DFT results

rhombohedral RbIrTe2 (space group R-3m, #166); HSE06 hybrid DFT; calculated lowest direct bandgap: 1.67 eV
MnFeO3 (space group P-1); r2SCAN+U; calculated lowest direct bandgap: 1.00 eV
rhombohedral Bi2Ti3Sb2O12 (space group R3, #146); r2SCAN meta-GGA; calculated lowest direct bandgap: 2.70 eV
rhombohedral Na2SrBe2H8 (space group R-3m, #166); HSE06 hybrid DFT; calculated lowest direct bandgap: 5.58 eV